An O atom (bonded to 2 Ga and 1 Zn at 1.82 to 1.97 Å) in InGaZnO4 (amorphous, low density, 5.53 g/cm³) (quenched structure 1, no defects) was studied in r²SCAN with semicore states (remark: such values missed their lab check; a learned potential made the glass), where its quadrupole coupling C_Q of ¹⁷O equals 5.54 MHz.